Compound & Symmetry & Functional & Other spins edge below the valence band top [eV] & Other spins edge above the conduction band bottom [eV] \\
\hline
GeO6PdSb & C2/c & r2SCAN & 0.40 & 0.25 \\
CrF5 & C2/c & r2SCAN+U+rVV10 & 1.15 & 0.85 \\
AgCs2F4 & Cmce & r2SCAN & 0.50 & 3.45 \\
RbKNbBr6 & P-31c & r2SCAN+rVV10 & 1.72 & 0.46 \\
BrF8Na2 & C2/m & r2SCAN & 0.00 & 1.64 \\
Cl4K2Mn & P21/c & r2SCAN+U+rVV10 & 0.88 & 0.35 \\
F24Fe3Pb8 & P-1 & r2SCAN+U & 1.81 & 1.83 \\
Tutton salt Tl2Cu(SO4)2·6H2O & - & r2SCAN+U & 0.11 & 2.43 \\
Se3V2 & P-1 & r2SCAN & 0.29 & 0.59 \\
Ag2Ca2F7 & C2/m & r2SCAN & 0.22 & 2.68 \\
Cl15FeZr6 & Im-3m & r2SCAN+rVV10 & 0.04 & 1.55 \\
yaroshevskite (Cl2Cu9O18V4) & - & r2SCAN+U & 0.31 & 0.04 \\
BaF4MoO & Pbcm & r2SCAN+U & 2.71 & 1.28 \\
CrF6NaV & P-31c & r2SCAN+U & 4.98 & 0.88 \\
C4H6CuO6 & P21/c & r2SCAN+rVV10 & 0.08 & 2.86 \\
BaO4Pu2 & Fd-3m & r2SCAN+U & 3.30 & 0.39 \\